Computed values

DFT-r2SCAN gives a Zn atom (bonded to 4 O; 2.53 Å from the defect) at an O vacancy (charge +2; the missing O was bonded to 5 Zn; nearest metals Zn at 2.0 Å, Zn at 2.1 Å, Zn at 2.1 Å, Zn at 2.5 Å and Zn at 2.5 Å) in amorphous In-Zn oxide (In:Zn = 1:2) (remark: such values missed their lab check; a learned potential made the glass; includes a lasting rearrangement of the glass; the sign means little, as η is near 1) a ⁶⁷Zn C_Q of 30.1 MHz and an electric-field-gradient (EFG) asymmetry η of 0.96. LAK on r2SCAN geometries gives a Zn atom (bonded to 4 O at 1.96 to 2.03 Å) in amorphous In-Zn oxide (In:Zn = 1:5) (defect-free, quenched sample 3) (remark: such values missed their lab check; a learned potential made the glass) a ⁶⁷Zn C_Q of 10.9 MHz. DFT-r2SCAN predicts that a Zn atom (bonded to 4 O; 3.87 Å from the defect) at an O vacancy holding one H (charge -1; as H on metal; the missing O was bonded to 2 Ga and 1 Zn; nearest metals Ga at 1.9 Å, Zn at 2.1 Å, Ga at 2.6 Å, Zn at 3.0 Å and Zn at 3.1 Å) in amorphous GaZnO_x (Ga/Zn = 1/1) (remark: such values missed their lab check; a learned potential made the glass; metals trap two of the electrons) has a ⁶⁷Zn C_Q of 32.8 MHz and an electric-field-gradient (EFG) asymmetry η of 0.08. r2SCAN with semicore states predicts that a Zn atom (bonded to 4 O at 1.90 to 2.09 Å) in amorphous oxide with a metal composition of In:Ga:Zn = 1:1:4 (defect-free quenched configuration #6) (remark: such values missed their lab check; a learned potential made the glass) has a ⁶⁷Zn C_Q of 42.8 MHz. DFT-r2SCAN gives a Zn atom (bonded to 4 O; 2.57 Å from the defect) at interstitial H (charge +1; as a hydroxyl; nearest metals Ga at 2.5 Å, Zn at 2.5 Å, Zn at 2.6 Å, In at 2.8 Å and Ga at 3.0 Å) in amorphous In-Ga-Zn oxide (In:Ga:Zn = 1:2:1) (remark: such values missed their lab check; a learned potential made the glass) a ⁶⁷Zn C_Q of -23.8 MHz and an electric-field-gradient (EFG) asymmetry η of 0.56. LAK on r2SCAN geometries gives a Zn atom (with a share of the trapped electrons; neighbours O at 2.01, 2.09, 2.30 and 2.31 Å; nearest metal Ga at 2.40 Å; 1.72 Å from the defect) at an O vacancy holding one H (charge -1; as H on metal; the missing O was bonded to 1 In, 1 Ga and 1 Zn; nearest metals Ga at 1.7 Å, Zn at 1.7 Å, In at 2.4 Å, Ga at 2.6 Å and In at 2.9 Å) in amorphous InGaZnO4 (remark: such values missed their lab check; a learned potential made the glass; it may ionize in a larger cell; metals trap two of the electrons, and in HSE06 such forms are almost never as stable as charge +1) a ⁶⁷Zn C_Q of 17.6 MHz and an electric-field-gradient (EFG) asymmetry η of 0.40. LAK on r2SCAN geometries gives a Zn atom (bonded to 4 O; 3.59 Å from the defect) at an O vacancy with one H 3.7 Å away (charge -1; as H on metal; the missing O was bonded to 2 In and 2 Zn; the metals nearest to the vacant site are Zn at 1.8 Å, In at 2.0 Å, Zn at 2.3 Å, In at 2.7 Å and In at 3.4 Å) in amorphous oxide with a metal composition of In:Ga:Zn = 5:1:6 (remark: such values missed their lab check; a learned potential made the glass; it may ionize in a larger cell; metals trap two of the electrons, and in HSE06 such forms are almost never as stable as charge +1) a ⁶⁷Zn C_Q of -12.1 MHz. HSE06 on r2SCAN geometries predicts that a Zn atom (bonded to 4 O; 3.32 Å from the defect) at an O vacancy (charge +2; the missing O was bonded to 3 In; nearest metals In at 2.0 Å, In at 2.3 Å, Zn at 3.3 Å, In at 3.3 Å and In at 3.6 Å) in amorphous InZnO_x (In/Zn = 2/1) (remark: such values missed their lab check; a learned potential made the glass; the structure isn't a minimum in HSE06; includes a lasting rearrangement of the glass) has a ⁶⁷Zn C_Q of -17.5 MHz. LAK on r2SCAN geometries predicts that a Zn atom (bonded to 4 O at 1.96 to 2.04 Å) in amorphous InZnO_x (In/Zn = 1/3) (defect-free quenched configuration #7) (remark: such values missed their lab check; a learned potential made the glass) has a ⁶⁷Zn C_Q of 15.1 MHz. DFT-r2SCAN predicts that a Zn atom (bonded to 4 O; 4.00 Å from the defect) at an O vacancy (charge +2; the missing O was bonded to 2 In and 2 Zn; nearest metals In at 2.4 Å, In at 2.7 Å, Zn at 2.7 Å, Zn at 2.7 Å and Zn at 2.7 Å) in amorphous InZnO_x (In/Zn = 1/1) (remark: such values missed their lab check; a learned potential made the glass) has a ⁶⁷Zn C_Q of 20.1 MHz and an electric-field-gradient (EFG) asymmetry η of 0.78. LAK on r2SCAN geometries gives a Zn atom (bonded to 4 O at 1.93 to 2.01 Å) in amorphous GaZnO_x (Ga/Zn = 1/2) (defect-free quenched configuration #6) (remark: such values missed their lab check; a learned potential made the glass) a ⁶⁷Zn C_Q of 7.4 MHz. DFT-r2SCAN predicts that a Zn atom (bonded to 4 O; 3.15 Å from the defect) at an O vacancy holding one H (charge -1; as H on metal; the missing O was bonded to 1 In, 1 Ga and 1 Zn; nearest metals Zn at 1.5 Å, In at 2.1 Å, Ga at 2.5 Å, Zn at 3.3 Å and Zn at 3.4 Å) in amorphous oxide with a metal composition of In:Ga:Zn = 5:1:3 (remark: such values missed their lab check; a learned potential made the glass; it may ionize in a larger cell; metals trap two of the electrons, and in HSE06 such forms are almost never as stable as charge +1) has a ⁶⁷Zn C_Q of 20.5 MHz and an electric-field-gradient (EFG) asymmetry η of 0.82. HSE06 on r2SCAN geometries gives a Zn atom (bonded to 4 O; 2.44 Å from the defect) (the lower in coupling of 2 such) at interstitial H (charge +1; as a hydroxyl; nearest metals Zn at 2.4 Å, Zn at 2.4 Å, Zn at 2.5 Å, Zn at 2.6 Å and Zn at 2.8 Å) in amorphous GaZnO_x (Ga/Zn = 1/5) (remark: such values missed their lab check; a learned potential made the glass; includes a lasting rearrangement of the glass) a ⁶⁷Zn C_Q of 16.9 MHz. LAK on r2SCAN geometries gives a Zn atom (bonded to 4 O at 1.92 to 2.03 Å) in amorphous oxide with a metal composition of In:Ga:Zn = 1:3:6 (defect-free quenched configuration #8) (remark: such values missed their lab check; a learned potential made the glass) a ⁶⁷Zn C_Q of 16.4 MHz. LAK on r2SCAN geometries gives a Zn atom (bonded to 4 O; 3.86 Å from the defect) at an O vacancy (charge +2; the missing O was bonded to 1 In, 1 Ga and 1 Zn; nearest metals Ga at 2.4 Å, Zn at 2.6 Å, In at 2.6 Å, Ga at 2.8 Å and Ga at 2.9 Å) in amorphous oxide with a metal composition of In:Ga:Zn = 1:4:1 (remark: such values missed their lab check; a learned potential made the glass) a ⁶⁷Zn C_Q of 43.2 MHz. DFT-r2SCAN predicts that a Zn atom (neighbours O at 1.97, 2.09, 2.12 and 2.21 Å; H at 1.64 Å; nearest metal In at 2.79 Å; 1.64 Å from the defect) at interstitial H (charge -1; as H on metal; nearest metals Zn at 1.6 Å, In at 1.9 Å, Ga at 2.8 Å, In at 2.9 Å and Ga at 3.0 Å) in amorphous oxide with a metal composition of In:Ga:Zn = 4:1:1 (remark: such values missed their lab check; a learned potential made the glass; usually not the lowest form at this charge; includes a lasting rearrangement of the glass) has a ⁶⁷Zn C_Q of 29.2 MHz and an electric-field-gradient (EFG) asymmetry η of 0.83. HSE06 on r2SCAN geometries predicts that a Zn atom (bonded to 4 O; 3.15 Å from the defect) at an O vacancy (charge +2; the missing O was bonded to 2 Ga and 1 Zn; nearest metals Zn at 1.7 Å, Ga at 2.2 Å, Ga at 2.6 Å, Ga at 3.1 Å and Zn at 3.1 Å) in amorphous Ga-Zn oxide (Ga:Zn = 2:1) (remark: such values missed their lab check; a learned potential made the glass; includes a lasting rearrangement of the glass) has a ⁶⁷Zn C_Q of -23.7 MHz. LAK on r2SCAN geometries gives a Zn atom (bonded to 3 O; to 4 O without the defect; 1.77 Å from the defect) at an O vacancy with one H 3.5 Å away (charge -1; as H on metal; the missing O was bonded to 2 In and 1 Zn; the metals nearest to the vacant site are In at 1.6 Å, Zn at 1.7 Å, Zn at 1.8 Å, In at 3.6 Å and Zn at 4.0 Å) in amorphous In-Ga-Zn oxide (In:Ga:Zn = 2:1:2) (remark: such values missed their lab check; a learned potential made the glass; metals trap two of the electrons, and in HSE06 such forms are almost never as stable as charge +1) a ⁶⁷Zn C_Q of 10.9 MHz. HSE06 on r2SCAN geometries predicts that a Zn atom (bonded to 4 O; 2.67 Å from the defect) at interstitial H (charge +1; as a hydroxyl; nearest metals Ga at 2.3 Å, Zn at 2.4 Å, Zn at 2.5 Å, Zn at 2.7 Å and Ga at 2.9 Å) in amorphous oxide with a metal composition of In:Ga:Zn = 1:3:2 (remark: such values missed their lab check; a learned potential made the glass; includes a lasting rearrangement of the glass) has a ⁶⁷Zn C_Q of 32.4 MHz. DFT-r2SCAN predicts that a Zn atom (bonded to 5 O; to 4 O without the defect; 3.38 Å from the defect) at an O vacancy (charge +2; the missing O was bonded to 2 Ga and 1 Zn; nearest metals Zn at 2.2 Å, Ga at 2.4 Å, Ga at 2.9 Å, Zn at 3.3 Å and Ga at 3.3 Å) in amorphous Ga-Zn oxide (Ga:Zn = 5:1) (remark: such values missed their lab check; a learned potential made the glass; includes a lasting rearrangement of the glass) has a ⁶⁷Zn C_Q of 16.6 MHz and an electric-field-gradient (EFG) asymmetry η of 0.12. LAK on r2SCAN geometries predicts that a Zn atom (bonded to 4 O at 1.93 to 1.99 Å) in amorphous oxide with a metal composition of In:Ga:Zn = 2:3:1 (defect-free quenched configuration #4) (remark: such values missed their lab check; a learned potential made the glass) has a ⁶⁷Zn C_Q of -13.8 MHz. LAK on r2SCAN geometries gives a Zn atom (bonded to 4 O; 3.32 Å from the defect) at an O vacancy holding one H (charge +1; as H on metal; the missing O was bonded to 3 In and 1 Zn; nearest metals In at 2.1 Å, In at 2.2 Å, In at 2.6 Å, Zn at 3.3 Å and In at 3.4 Å) in amorphous In-Zn oxide (In:Zn = 5:1) (remark: such values missed their lab check; a learned potential made the glass) a ⁶⁷Zn C_Q of 37.2 MHz. LAK on r2SCAN geometries gives a Zn atom (bonded to 4 O; to 3 O without the defect; 3.31 Å from the defect) at an O vacancy (charge +2; the missing O was bonded to 3 In; nearest metals In at 2.4 Å, In at 2.5 Å, In at 3.0 Å, Zn at 3.1 Å and In at 3.2 Å) in amorphous oxide with a metal composition of In:Ga:Zn = 3:1:1 (remark: such values missed their lab check; a learned potential made the glass) a ⁶⁷Zn C_Q of 33.0 MHz. HSE06 on r2SCAN geometries gives a Zn atom (bonded to 4 O; to 5 O without the defect; 3.70 Å from the defect) at an O vacancy with one H 3.3 Å away (charge -1; as H on metal; the missing O was bonded to 3 In and 1 Zn; the metals nearest to the vacant site are In at 1.7 Å, In at 2.1 Å, In at 2.5 Å, In at 2.7 Å and Zn at 3.7 Å) in amorphous In-Ga-Zn oxide (In:Ga:Zn = 3:1:2) (remark: such values missed their lab check; a learned potential made the glass; it may ionize in a larger cell; metals trap two of the electrons, and in HSE06 such forms are almost never as stable as charge +1) a ⁶⁷Zn C_Q of -16.9 MHz.